[DFT (PBEsol)] Ti2NbVO8 (C222) (remark: doubtful: it includes the strain energy of another functional's geometry): formation energy referenced to the I-4m2 phases of TiVO4 and TiNbO4 = -34.92 meV per atom